Computed values

tetragonal MgPd5As (space group P4/mmm, #123), (001)-oriented surface, top layer half a plane of As, then 2 Pd
functional: r²SCAN
outer atoms move out from slab middle (As): -0.39 Å

ErP (space group Fm-3m), (110) surface, ending in ErP over ErP
functional: r²SCAN
outer atoms move out from slab middle (Er): -0.20 Å
outer atoms move out from slab middle (P): 0.04 Å

monoclinic Ba3Cu2Ag4 (space group C2/m, #12), (001)-oriented surface, top layer Ag, then Ba
functional: r²SCAN
outer atoms move out from slab middle (Ag): -0.17 Å

Te3SeO8 (space group P-1), (100) surface, ending in O over O, half a plane of Te and SeO
functional: r²SCAN+rVV10
outer atoms move out from slab middle (O): 0.04 Å

ZnIn2SnP4 (space group I-42m), (101) surface, ending in half a plane of Zn over P
functional: r²SCAN
outer atoms move out from slab middle (Zn): -0.93 Å

FeSi-type PdAl, (110)-oriented surface, top layer Pd, then PdAl
functional: r²SCAN
outer atoms move out from slab middle (Pd): -0.22 Å

Heusler Cu2MnIn, (100)-oriented surface, top layer half a plane of Cu, then MnIn
functional: r²SCAN
outer atoms move out from slab middle (Cu): -0.33 Å

SmCrS3 (space group Pnma), (100) surface, ending in S over Sm
functional: r²SCAN
outer atoms move out from slab middle (S): 0.13 Å

tetragonal EuAu2Si2 (space group I4/mmm, #139), (103)-oriented surface, top layer Au, then Si
functional: r²SCAN
outer atoms move out from slab middle (Au): -0.29 Å

Ca2Ni3O8 (space group C2/m), (100) surface, ending in Ca over 4 O
functional: r²SCAN+U
outer atoms move out from slab middle (Ca): -0.36 Å

ScFe2Si2 (space group Pbcm), (110) surface, ending in Si over Fe
functional: r²SCAN
outer atoms move out from slab middle (Si): -0.18 Å

hexagonal Y5Sb3 (space group P6_3/mcm, #193), (10-10)-oriented surface, top layer Sb, then Y
functional: r²SCAN+rVV10
outer atoms move out from slab middle (Sb): 0.04 Å

orthorhombic SrMn3(PO4)3 (space group Imma, #74), (011)-oriented surface, top layer half a plane of MnO4, then 2 Mn
functional: r²SCAN+U
outer atoms move out from slab middle (Mn): -0.40 Å

monoclinic BaSb2 (space group P2_1/m, #11), (100)-oriented surface, top layer Ba, then Sb
functional: r²SCAN+rVV10
outer atoms move out from slab middle (Ba): -0.31 Å

trigonal Co2Ni7 (space group P-31m, #162), (10-11)-oriented surface, top layer half a plane of Ni, then CoNi2
functional: r²SCAN
outer atoms move out from slab middle (Ni): -0.13 Å

triclinic CaCO3 (calcium carbonate) (space group P-1, #2), (001)-oriented surface, top layer O, then CaC
functional: r²SCAN
outer atoms move out from slab middle (O): 0.01 Å

rhombohedral Sr2NBr (strontium nitride bromide) (space group R-3m, #166), (10-14)-oriented surface, top layer Sr, then NBr
functional: r²SCAN
outer atoms move out from slab middle (Sr): -0.11 Å

monoclinic ScV3O9 (space group C2/c, #15), (100)-oriented surface, top layer half a plane of Sc, then O
functional: r²SCAN
outer atoms move out from slab middle (Sc): -1.39 Å

Mg2AuAl (space group P63/mmc), (0001) surface, ending in Mg over AuAl
functional: r²SCAN
outer atoms move out from slab middle (Mg): -0.11 Å

orthorhombic TmCd3 (space group Cmcm, #63), (010)-oriented surface, top layer Cd, then Tm
functional: r²SCAN
outer atoms move out from slab middle (Cd): -0.09 Å

orthorhombic Y4GeO8 (space group Pnma, #62), (010)-oriented surface, top layer half a plane of O, then half a plane of Y, half a plane of Y, half a plane of O and O
functional: r²SCAN
outer atoms move out from slab middle (O): 0.04 Å

orthorhombic LaSb2 (lanthanum diantimonide) (space group Cmce, #64), (110)-oriented surface, top layer LaSb (out of LaSb2), then Sb (out of LaSb2) and LaSb2
functional: r²SCAN+rVV10
outer atoms move out from slab middle (La): -0.25 Å
outer atoms move out from slab middle (Sb): -0.13 Å

tetragonal Sc2Co (space group I4/mcm, #140), (101)-oriented surface, top layer half a plane of Co, then Sc
functional: r²SCAN
outer atoms move out from slab middle (Co): -1.28 Å

CeIr2Ge2 (space group P4/nmm), (112) surface, ending in IrGe over Ce2Ir2Ge2
functional: r²SCAN
outer atoms move out from slab middle (Ge): -0.08 Å
outer atoms move out from slab middle (Ir): -0.59 Å